## Zn on Ga's site with added H near the interface of Al2O3 on cation-terminated In0.5Ga0.5As(001), 3.4 Å into the In0.5Ga0.5As from interface 1, the upper cation-terminated (001) face of In0.5Ga0.5As against Al2O3
HISS results
remark: one site in one model; not checked against measurements
H BE w.r.t. isolated atom (Fermi level at In₀.₅Ga₀.₅As VB maximum, positive = bound): 2.56 eV
Eb vs. free H atom (EF = Ev + Eg/2 in In₀.₅Ga₀.₅As, > 0 if bound): 2.14 eV
H binding energy Eb (free-atom reference, positive if bound, EF at the In₀.₅Ga₀.₅As CBM): 1.72 eV

## Ga dangling bond with N_3 back-bonding and an added H, near the Si₃N₄/GaN interface on the polar faces, 0.6 Å inside GaN from interface 1, Si₃N₄/GaN on the (0001) Ga face
HISS results
remark: one site in one model; a lower structure may be missing; the passivant doesn't stay bonded at the defect; a form with H as a separate proton is probably lower; the defect moves or rebonds away from this site; not checked against measurements
dissociation energy for release of a free H atom, defect charge q = -1 in both initial and final states: 1.19 eV

## B_Si–H complex near the SiO₂/Si(001) interface (model 3), 7.7 Å deep in Si, measured from interface 1
r2SCAN results
remark: one site in one model; not checked against measurements
dissociation energy for release of a free H atom, defect charge q = -1 in both initial and final states: 1.21 eV
E_bind (isolated H atom reference, EF = E_VBM(Si), > 0 if bound): 2.17 eV
energy gained on binding a free hydrogen atom when the Fermi level lies at silicon mid-gap: 1.79 eV
binding energy Eb with respect to a free H atom (EF at the Si CBM, Eb > 0 if bound): 1.41 eV